Simulation summary

Task: estimate the r2SCAN+U+rVV10 result for NdCu3Fe4O12 (Im-3) (remark: 4f moments left out).
Answer: largest atomic moment 3.90 μB, magnetisation 0.00 T and lead of parallel spins over the best other order -195 meV per magnetic atom